crystal & space group & case & expt. & method & remark & result \\
\hline
Na$_{3}$Ba$_{3}$P$_{2}$Bi & P-62m, #189 & at 3 GPa & - & r2SCAN & - & hole effective mass (harmonic mean over directions) 0.371 m0 \\
Al$_{3}$Ga$_{4}$P$_{3}$Sb$_{4}$ & R3m, #160 & - & - & PBEsol & - & V/N 25.1 Å³/atom \\
MnGe4S5 & I4 & spins alternating (001) planes & - & PBEsol & - & maximum local spin moment 4.201 μ_B \\
C2N2 & Pbca & at 2 GPa & - & vdW-DF3-opt2 & - & calculated minimum direct band gap 4.334 eV \\
Cs6H4ClF & C2/m & - & - & PBEsol & - & ΔH$_{f}$ -0.90 eV/atom \\
ordered Mg$_{0.2}$Cd$_{0.4}$Hg$_{0.4}$Se & I-4m2, #119 & -0.8% biaxial strain in the (001) plane & - & MS-PBEl & - & calculated VBM–CBM gap 0.34 eV \\
Hf$_{3}$SiO & Cmcm, #63 & - & - & SevenNet-0 (machine-learned potential) & - & isotropic shear modulus μ (Hill approximation) 59.64 GPa; modulus of elasticity (Hill average) 160.2 GPa; Poisson's ratio (Hill) 0.343; polycrystalline P-wave velocity 4.559 km s⁻¹; transverse acoustic velocity v$_{T}$ in polycrystalline form 2.228 km s⁻¹; θ$_{D}$ from the mean sound velocity 295.6 K \\
In$_{6}$AgSb & P4/mmm, #123 & - & - & MACE-MPA-0 (machine-learned potential) & doubtful: it relaxed to a cell whose proportions differ from the given one's by over 8% & B$_{0}$ 38 GPa \\
Au2Mo2O7 & P-1 & - & - & PBEsol & - & transverse acoustic velocity v$_{T}$ in polycrystalline form 1.324 km s⁻¹; θ$_{D}$ from the mean sound velocity 178.8 K \\
ordered Mn$_{2}$CoSn$_{0.5}$Si$_{0.5}$ & P-4m2, #115 & on the lattice of Mn4Co2SiGe & - & PBEsol & - & net magnetic moment μ 0.75 μB/atom \\
Mg2GeO4 & Fd-3m & at 10 GPa & - & HLE17 & doubtful & hole effective mass (harmonic mean over directions) 1.118 m0 \\
NiAs-type barium monoxide & - & -1.6% biaxial strain in the (11-20) plane & unstrained BaO (phase not stated): band gap = 3.8 eV (123 to 303 K) & GW (G0W0@PBEsol) & - & calculated VBM–CBM gap 3.69 eV \\
Ti$_{4}$GeN$_{2}$ & Cmcm, #63 & - & - & r2SCAN & - & N(E) within ~0.4 eV of E$_{F}$ 0.478 states/eV per atom \\
C$_{10}$H$_{8}$N$_{2}$Te$_{2}$ & P2$_{1}$/c, #14 & - & - & rVV10 & - & CBM effective mass 1.73 m0 \\
GaRh$_{6}$Mo & P4/mmm, #123 & - & - & HSE06 & - & N(E) within ~0.2 eV of E$_{F}$ 0.403 states/eV per atom; isotropic shear modulus μ (Hill approximation) 149.8 GPa; modulus of elasticity (Hill average) 380.7 GPa; elastic constant C$_{11}$ 497.7 GPa; elastic constant C$_{12}$ 121.0 GPa; elastic constant C$_{13}$ 202.7 GPa \\
GeSSe & Ima2 & on the lattice of SiSSe & - & DSH+SOC & - & calculated VBM–CBM gap 2.93 eV \\
VMo$_{3}$Se$_{3}$Te$_{5}$ & P3m1, #156 & at 3 GPa & - & rev-vdW-DF2 & - & net magnetic moment μ 0.07 μB/atom \\
MnCu$_{4}$Si$_{2}$S$_{7}$ & C2, #5 & - & - & LDA & - & net magnetic moment μ 0.36 μB/atom \\
C$_{12}$H$_{14}$N$_{4}$O$_{6}$Hg & P-1, #2 & on the lattice of C12H14N4O6Zn & - & PBEsol+D3 & - & calculated VBM–CBM gap 2.15 eV \\
Fe$_{4}$Ni$_{3}$ & I4/mmm, #139 & - & - & MACE-MPA-0 (machine-learned potential) & - & elastic constant C$_{44}$ 122.0 GPa; Poisson's ratio (Hill) 0.371 \\
CrAlCa$_{2}$F$_{10}$ & P-1, #2 & at 6 GPa & - & r2SCAN & - & maximum local spin moment 2.843 μ_B \\
Tl2AsBi & I-42d & -2.4% biaxial strain in the (110) plane & - & r2SCAN & - & strain component in the direction normal to (110) 2.270 % \\
Tl$_{2}$PtF$_{6}$ & P-3m1, #164 & - & - & PET-MAD-S 1.6 (machine-learned potential) & without LO-TO splitting & highest-frequency Γ mode without LO–TO splitting 559 cm⁻¹ \\
tetragonal triuranium silicide & - & +2.4% biaxial strain in the (100) plane, other dimensions held & unstrained U3Si (I4/mcm): band gap = 0 eV (metallic, no gap) & HSE06 & - & calculated VBM–CBM gap 0.00 eV \\
barium silicofluoride & R-3, #148 & - & - & r2SCAN & doubtful: two programs disagree under PBEsol & median optical transition energy 18.11 eV \\
CoNb & Pnma, #62 & - & - & HISS & - & V/N 13.6 Å³/atom \\
Sr$_{2}$GeS$_{3}$ & C2/c, #15 & - & - & HSE06 & - & calculated VBM–CBM gap 3.11 eV \\
WNbO4 & I41md & on the lattice of WVO4 & - & PBEsol & - & N(E) within ~0.4 eV of E$_{F}$ 0.292 states/eV per atom \\
C$_{3}$H$_{6}$CrN$_{2}$O$_{6}$ & P2$_{1}$/m, #11 & -0.75% biaxial strain in the (001) plane & - & HSE06 & - & calculated VBM–CBM gap 2.84 eV \\
Ti4CrMoCo2 & P4/mmm & - & - & r2SCAN & - & unit-cell edge length a 4.318 Å; cell parameter along the c axis 6.149 Å; mass density 6.622 g/cm^3; mean nearest-neighbour distance 2.636 Å \\
CuCdGe$_{2}$P$_{3}$As & P1, #1 & - & - & PBEsol & - & V/N 20.9 Å³/atom \\
In3S4 & Fd-3m & - & - & TASK & - & N(E) within ~0.4 eV of E$_{F}$ 0.335 states/eV per atom \\